First-principles data

formula & symmetry & method & N 2p PDOS per atom integrated over occupied states & centroid of the occupied N 2p PDOS (E$_{VBM}$ = 0) [eV] \\
\hline
C$_{17}$H$_{15}$NO$_3$ & P$\bar{1}$ & r2SCAN+rVV10 & 3.7 & -5.54 \\